Computed values

- Ge2Nb9S6 (P-62m), (10-10) surface: DFT-r2SCAN γ_surf 0.85 J m-2